Crystal; Symmetry; Functional; Result
Mg5 N2 Sb2 Sr1; I4/mmm; N12; volume 17.8 Å³ per atom
Ba2 In3 Sn1; Cm; r2SCAN; "electron-phonon coupling constant λ 0.574; electrons' mean free path at 300 K 3.584 nm"
Al1 As3 B1 In1; Pmn21; r2SCAN; computed smallest direct gap 0.684 eV
TaPt; P4/nmm; LDA; "density of states within about 0.2 eV of the Fermi level 0.472 states/eV per atom; mean Fermi velocity 5.547 10⁵ m/s; shear modulus (Hill average) 89.98 GPa; Young's modulus (Hill average) 242.8 GPa; elastic constant C11 327.1 GPa; elastic constant C12 278.6 GPa"